First-principles data

* bare (1̄11) surface of monoclinic HfO₂, surface Hf atom (bonded to H and 6 O; 1.3 Å below the adsorbate-free surface's top heavy atom) beside reacted SiH3(NiPr2) (split into C6H16NSi (on O) and H (on Hf)), surface coverage 0.76 nm⁻²: r²SCAN ΔSCF on r²SCAN+rVV10 geometries (remark: its lab check passed, but had no case like this; its calibration, in a metal, may not carry over; other products may be lower; less sure for a transition metal in a compound) Hf 4f7/2 XPS peak position on a binding-energy scale zeroed at the adsorbate-free surface's vacuum level and calibrated with one measured line 21.30 eV